Computed values

[GGA-PBEsol] CoPt₂(110) surface (No. 141), 6.7-Å-thick slab: surface energy γ = 2.42 J/m^2